Task: estimate the r²SCAN result for the (110) VNi2Ga surface in P4/mmm, #123 (5.6-Å-thick slab).
Answer: electron work function 4.62 eV

Task: estimate the r2SCAN+rVV10 result for Pb at the In position (next to 2 P and 2 Sb) in In5P2AsSb2 in I-4m2, #119 (1 of 25 replaced) (remark: doubtful: the k-mesh, or the interpolation on it, may be too coarse).
Answer: substitutional energy 1.18 eV

Q: What does PBEsol+SOC give for Al at the Ni position in spinel Ni2GeO4 (1 of 8 replaced)?
A: The M_tot per cell is 13.02 μ_B, the largest on-site spin moment is 1.501 μ_B and the largest single-atom μ_orb (magnitude) is 0.140 μ_B.

Q: What does GGA-PBEsol give for the (100) YPd2Si surface in Pnma, #62 (10.9-Å-thick slab)?
A: The electron work function is 4.54 eV.

Q: What does Stillinger-Weber (force field) give for CdHg3Zn6S10 in Pm, #6?
A: The Hill shear modulus is 29.77 GPa, the modulus of elasticity (Hill average) is 80.02 GPa, the frequency of the highest optical mode at Γ in the computed cell is 454.0 cm⁻¹, the enthalpy of mixing ΔH_mix from the R3m end members Hg2Zn3S5 and Cd2Zn3S5 is 0.084 meV per atom, the polycrystalline Poisson's ratio ν (Hill average) is 0.344 and the longitudinal wave speed cL in a polycrystal is 4.798 km s⁻¹.

Task: estimate the r²SCAN result for In3GaSb4 in Amm2, #38.
Answer: ΔEf -0.15 eV atom⁻¹

Q: What does GGA-PBEsol give for a neutral Rb vacancy defect (7-fold site) in Rb2LiVO4 in Cmc21, #36 (supercell size: 32 atoms) (remark: doubtful: the cell isn't fully relaxed)?
A: The M_tot per cell is 1 μ_B and the largest on-site spin moment is 0.104 μ_B.

Q: What does LDA give for a neutral As vacancy defect in BaCuAsS4 in I-4, #82 (28-atom supercell, elemental reference states) (remark: doubtful: it includes the strain energy of another functional's geometry)?
A: The formation energy E_f is 2.91 eV.

Task: estimate the rev-vdW-DF2 result for a sheet of AlGeTe3 in Cmc21 (1 layer).
Answer: ΔEf -0.14 eV atom⁻¹

Task: estimate the GGA-PBEsol result for the (010) surface of Ga2PSb in Cm (10.2 Å film).
Answer: E_surf 0.61 J m⁻²

Q: What does PET-MAD-S 1.6 (machine-learned potential) give for Sr2Pt2InSn3 in Cm, #8?
A: The bulk elastic modulus is 56 GPa.

Task: estimate the r²SCAN result for Ti3Nb3Ge4 in Amm2, #38.
Answer: theoretical bandgap 0.00 eV

Task: estimate the r2SCAN+SOC result for C substituting for B in ZrCo2BSi in I4mm (1 in 5) (remark: doubtful: the average over energy may be far from the value at the Fermi level itself, and can even change the other way).
Answer: D(E) averaged from about 0.4 eV below to about 0.4 eV above EF 0.468 states/eV per atom

Q: What does GGA-PBEsol give for MnCoPtGa in F-43m, #216?
A: The bulk elastic modulus is 206 GPa.

Task: estimate the PET-OMat-S (machine-learned potential) result for Sc4PdGa3 in P4/mmm, #123.
Answer: elastic constant C44 59.55 GPa, polycrystalline Poisson's ratio ν (Hill average) 0.322, longitudinal wave speed cL in a polycrystal 4.835 km s⁻¹, transverse elastic wave velocity in the polycrystal 2.477 km s⁻¹ and ΘD (elastic) 310.7 K

Q: What does r²SCAN give for the (110) Mg2Sc2Pd surface in I4/mmm, #139 (6.9-Å-thick slab) (remark: doubtful)?
A: The D(E) averaged from about 0.2 eV below to about 0.2 eV above EF is 0.807 states/eV per atom.

Q: What does MACE-MPA-0 (machine-learned potential) give for Pb3CdSnS5 in R3m, #160?
A: The Hill shear modulus is 20.09 GPa, the modulus of elasticity (Hill average) is 53.62 GPa, the elastic constant C11 is 74.95 GPa, the elastic constant C12 is 42.45 GPa, the elastic constant C13 is 43.62 GPa and the elastic constant C33 is 77.72 GPa.

Task: estimate the HISS result for the (010) Fe5NiAl6 surface in Cmmm, #65 (6.0-Å-thick slab).
Answer: magnetization M 1.04 μB/atom

Q: What does Stillinger-Weber (force field) give for Zn2Cd2STe3 in Cmm2, #35?
A: The transverse elastic wave velocity in the polycrystal is 2.089 km s⁻¹ and the ΘD (elastic) is 227.4 K.

Task: estimate the evGW0@r2SCAN result for Bi substituting for Pb in MgPbF6 in R-3 (1 in 4).
Answer: theoretical largest spacing between adjacent energy levels near the Fermi level 4.310 eV and theoretical gap between the highest occupied and lowest unoccupied levels 3.537 eV

Q: What does PET-OMAD-S (machine-learned potential) give for the (100) CaIrB surface in C2/m, #12 (7.0-Å-thick slab) (remark: doubtful)?
A: The E_surf is 1.82 J m⁻².

Q: What does HSE06 give for the (100) CdHg2Zn2Te5 surface in I-4m2, #119 (8.9-Å-thick slab)?
A: The theoretical bandgap is 1.67 eV.

Task: estimate the HSE06 result for a neutral In interstitial in Hf4InC2As in P-6m2 (32-atom cell).
Answer: D(E) averaged from about 0.4 eV below to about 0.4 eV above EF 0.189 states/eV per atom

Q: What does GGA-PBEsol give for Fe at the Mn position in Na2MnTeO6 in R3, #146 (1 of 4 replaced)?
A: The theoretical largest spacing between adjacent energy levels near the Fermi level is 0.528 eV and the theoretical gap between the highest occupied and lowest unoccupied levels is 0.402 eV.